First-principles data

When a single Cu adatom on one layer of pseudomorphic Co on Ru(0001) is calculated with PBEsol (remark: not checked against measurements; the added element's arrangement is assumed), the lowest hopping diffusion barrier is 0.096 eV. We ran PBEsol on a single Cu adatom on one layer of pseudomorphic Ta on W(110) (remark: not checked against measurements; the added element's arrangement is assumed) and found that its lowest hopping diffusion barrier is 0.301 eV. We ran RPBE on a single Pt adatom on Ta(110) (remark: the same calculation in r2SCAN+rVV10 missed its lab check on barriers) and found that its lowest hopping diffusion barrier is 0.610 eV. When a single Cu adatom on Ir(111) with a quarter monolayer of O is calculated with RPBE (remark: not checked against measurements; the added element's arrangement is assumed), the lowest hopping diffusion barrier is 0.354 eV. When an adsorbed Mo monomer on Cu(110) stretched biaxially by 3% is calculated with RPBE (remark: not checked against measurements; the adatom is metastable, as it's lower once it enters or rearranges the surface), the lowest hopping diffusion barrier is 0.146 eV, the hopping barrier in the direction with the second-lowest diffusion barrier is 1.209 eV and the energy barrier for the exchange mechanism with a surface atom is 0.170 eV. We ran r2SCAN+rVV10 on a single Ru adatom on Mo(110) with Ag in a quarter of its top layer (remark: not checked against measurements; the adatom is metastable, as it's lower once it enters or rearranges the surface; the added element's arrangement is assumed) and found that its lowest hopping diffusion barrier is 1.794 eV and its energy barrier for the exchange mechanism with a surface atom is 1.403 eV.